Computed values

Formula & Case & Functional & Remark & ΔE$_{uptake}$ of the ligand [eV] \\
\hline
HfF$_{4}$(100) surface & reaction HfH* + F* + SiH4(g) → HfH2* + SiH3F(g) at a top Hf atom (originally bonded to 6 F), 1.52 nm² surface cell & HSE06-D3(BJ)//r2SCAN+rVV10 & not checked against measurements & 0.94 \\
α-AlF3(01-12) at its fivefold site & reaction Al(acac)* + F* + Hacac(g) → Al(acac)2* + HF(g) at a top Al atom (originally bonded to 5 F), 1.92 nm² cell & HSE06-D3(BJ)//r2SCAN+rVV10 & not checked against measurements; a state may be metastable & 0.48 \\
fluorinated α-Al$_{2}$O$_{3}$(0001), θ(F) = 10.2 nm⁻² & reaction Al(CO)* + CO(g) → Al(CO)2* at a top Al atom (originally bonded to 3 F and 3 O), on a reconstructed surface, cell area 1.37 nm² & RPBE//r2SCAN+rVV10 & not checked against measurements; a state may be metastable; the starting site has a lower form; the surface has many rebuilt forms, and lower ones may exist & 0.39 \\
HfF4(100) with one added HfF4 unit & reaction Hf* + NH3(g) → Hf(NH3)* at the added Hf atom (originally bonded to 6 F), 1.52 nm² cell & RPBE//r2SCAN+rVV10 & not checked against measurements & -0.72 \\
clean (-111)-oriented slab of monoclinic HfO$_{2}$ & reaction Hf(tfac)* + Htfac(g) → Hf(tfac)2* + H* (on O) (tfac = trifluoroacetylacetonate) at a top Hf atom (originally bonded to 6 O), 1.31 nm² surface cell & rev-vdW-DF2//r2SCAN+rVV10 & not checked against measurements; a state may be metastable & -1.94 \\
beta-ZrF$_{4}$ (-111) & reaction Zr(acac)* + F* + Hacac(g) → Zr(acac)2* + HF(g) at a top Zr atom (originally bonded to 6 F), 1.80 nm² surface cell & r2SCAN+rVV10 & not checked against measurements & 0.01 \\
NiCl2(10-14) & reaction Ni(py)* + pyridine(g) → Ni(py)2* (py = pyridine) at a top Ni atom (originally bonded to 5 Cl), 1.44 nm² cell & r2SCAN+rVV10 & not checked against measurements & -0.01 \\
ZnF$_{2}$(110) surface & reaction ZnBr* + F* + HBr(g) → ZnBr2* + HF(g) at a top Zn atom (originally bonded to 5 F), 1.65 nm² surface cell & RPBE//r2SCAN+rVV10 & not checked against measurements & 0.04 \\